{"formula": "tetragonal (P42/nmc) ZrO2 with Ho on 18.8% of the cation sites and compensating vacancies on 4.69% of the O sites", "case": "stress-free, one quasi-random Zr26Ho6O61 cell", "xc": "PBEsol", "remark": "not checked against measurements; nearer to cubic than to tetragonal; 4f levels left out", "calculated band gap (counting any defect levels) [eV]": 3.8}
{"formula": "AbbA BccB-stacked parallel GaSe bilayer", "case": "at 8 GPa vertical pressure, sites listed from the bottom up, capitals for anions", "xc": "HSE06 on r²SCAN+rVV10 geometries", "remark": "not checked against measurements", "calculated band gap [eV]": 2.0}
{"formula": "aluminum-doped HfO2 in the polar Pca2_1 phase, Al on 12.5% of cation sites with compensating V_O on 3.12% of O sites", "case": "(111) layer under equibiaxial strain of 0%, one Hf28Al4O62 special quasi-random cell, domain-wall-free switching with interchange of spacer and polar sublayers", "xc": "HSE06 on r²SCAN+rVV10 geometries", "remark": "a more distorted form of the stress-free polar phase is lower; another path to the same state is lower", "calculated band gap (at the transition state) [eV]": 5.5}
{"formula": "(Sc, Nb) co-doped SrZrO3 perovskite (1 Sc and 1 Nb on Zr sites per 8 f.u.)", "case": "lowest in energy of the arrangements tried, relaxed to σ_ij = 0, P-1 space group", "xc": "HSE06 on r²SCAN+rVV10 geometries", "remark": "not checked against measurements", "calculated band gap [eV]": 4.5}
{"formula": "ZrO2:(V,N) in the polar Pca2₁ phase, 3.12% cation-site V and 1.56% anion-site N", "case": "stress-free, one Zr31VO63N SQS, most favourable unconstrained ferroelectric reversal path identified in a cell of 32 f.u.", "xc": "HSE06 on r²SCAN+rVV10 geometries", "calculated band gap (at the transition state) [eV]": 4.0}
{"formula": "Pca2₁ HfO2 with Al on 9.38% and V on 9.38% of the cation sites", "case": "no applied stress, one SQS realization with cell contents Hf26Al3V3O64", "xc": "HSE06 on r²SCAN+rVV10 geometries", "remark": "not checked against measurements", "calculated band gap (counting any defect levels) [eV]": 3.1}
{"formula": "Hf0.5Zr0.5O2:(La,Cl) in the polar Pca2₁ phase, 6.25% cation-site La and 3.12% anion-site Cl", "case": "no applied stress, one SQS realization with cell contents Hf15Zr15La2O62Cl2", "xc": "PBEsol", "remark": "not checked against measurements", "calculated band gap (counting any defect levels) [eV]": 3.7}
{"formula": "scandium-doped HfO2 in the polar Pca2_1 phase, Sc on 6.25% of cation sites with compensating V_O on 1.56% of O sites", "case": "+1% biaxial strain relative to the polar phase's (001) plane, lowest-energy orientation for this phase, one Hf30Sc2O63 SQS cell", "xc": "HSE06 on r²SCAN+rVV10 geometries", "remark": "not checked against measurements", "calculated band gap (counting any defect levels) [eV]": 5.1}
{"formula": "wurtzite-structure Al0.75Sc0.25N with 6.25% anion-site occupancy by oxygen and 2.08% charge-compensating metal-site vacancies", "case": "(0001)-oriented film at -1% biaxial strain, single Al35Sc12N45O3 special quasirandom structure, lowest unconstrained polarization-switching path found for 48 formula units", "xc": "HSE06 on r²SCAN+rVV10 geometries", "calculated band gap (at the transition state) [eV]": 4.6}
{"formula": "layered hexagonal (held flat) AlN with Be on 4.17% of the cation sites and Si on 4.17% of the cation sites", "case": "stress-free, one quasi-random Al44Be2Si2N48 cell", "xc": "r²SCAN+rVV10", "remark": "the same calculation in HSE06 missed its lab check", "calculated band gap (counting any defect levels) [eV]": 3.9}
{"formula": "barium-doped Hf0.75Zr0.25O2 in the polar Pca2_1 phase, Ba on 6.25% of cation sites with compensating V_O on 3.12% of O sites", "case": "no applied stress, one SQS realization with cell contents Hf23Zr7Ba2O62", "xc": "HSE06", "remark": "not checked against measurements", "calculated band gap (counting any defect levels) [eV]": 5.3}
{"formula": "parallel-stacked MgCl2 (top)/GaS (bottom) bilayer in the AbbA CaB configuration", "case": "atomic planes listed from the bottom, A/B/C for anions, layers strained to share one in-plane unit cell", "xc": "rev-vdW-DF2", "remark": "not checked against measurements", "calculated band gap [eV]": 2.4}